Calculations on BPd6 [C2/c, no. 15] (temperature: 300) with r2SCAN (remark: without scattering by electrons; metallic, and in good metals electrons carry most of the heat; the lattice part leaves out scattering by electrons, so may be too high) yield a maximum directional lattice thermal conductivity at room temperature from the Boltzmann transport equation with r2SCAN of 3.69 W/mK, an isotope-pure κph at room temperature, averaged over directions (BTE, r2SCAN) of 3.59 W/mK, a lattice thermal conductivity along the a axis at room temperature from the Boltzmann transport equation with r2SCAN of 3.55 W/mK, a r2SCAN lattice thermal conductivity κL in the b direction at room temperature from the phonon Boltzmann equation of 3.46 W/mK and a lattice thermal conductivity along the c axis at room temperature (BTE, r2SCAN) of 3.66 W/mK. With r2SCAN+rVV10, we obtain for K2O2STi [Cmcm, no. 63] (temperature: 300) a maximum directional lattice thermal conductivity at room temperature from the Boltzmann transport equation with r2SCAN of 6.41 W/mK, an isotope-pure κph at room temperature, averaged over directions (BTE, r2SCAN) of 2.72 W/mK, a r2SCAN BTE 4ph share of heat-carrying phonon scattering at room temperature of 28.0 %, a phonon mean free path at 50% cumulative lattice thermal conductivity at room temperature (BTE, r2SCAN) of 4.2 nm, a lattice thermal conductivity along the a axis at room temperature from the Boltzmann transport equation with r2SCAN of 0.89 W/mK and a r2SCAN lattice thermal conductivity κL in the b direction at room temperature from the phonon Boltzmann equation of 0.77 W/mK. With r2SCAN, we obtain for CaGeSr [Pnma, no. 62] (temperature: 300) a maximum directional lattice thermal conductivity at room temperature from the Boltzmann transport equation with r2SCAN of 1.90 W/mK, an isotope-pure κph at room temperature, averaged over directions (BTE, r2SCAN) of 1.84 W/mK, a r2SCAN BTE 4ph share of heat-carrying phonon scattering at room temperature of 9.7 %, a phonon mean free path at 50% cumulative lattice thermal conductivity at room temperature (BTE, r2SCAN) of 17.6 nm, a lattice thermal conductivity along the a axis at room temperature from the Boltzmann transport equation with r2SCAN of 1.67 W/mK and a r2SCAN lattice thermal conductivity κL in the b direction at room temperature from the phonon Boltzmann equation of 1.90 W/mK. With r2SCAN, we obtain for Pd3Tl [P63/mmc] (temperature: 300) (remark: without scattering by electrons; metallic, and in good metals electrons carry most of the heat; the lattice part leaves out scattering by electrons, so may be too high) a maximum directional lattice thermal conductivity at room temperature from the Boltzmann transport equation with r2SCAN of 2.66 W/mK, an isotope-pure κph at room temperature, averaged over directions (BTE, r2SCAN) of 2.25 W/mK, a lattice thermal conductivity along the a axis at room temperature from the Boltzmann transport equation with r2SCAN of 2.03 W/mK, a r2SCAN lattice thermal conductivity κL in the b direction at room temperature from the phonon Boltzmann equation of 2.03 W/mK and a lattice thermal conductivity along the c axis at room temperature (BTE, r2SCAN) of 2.66 W/mK.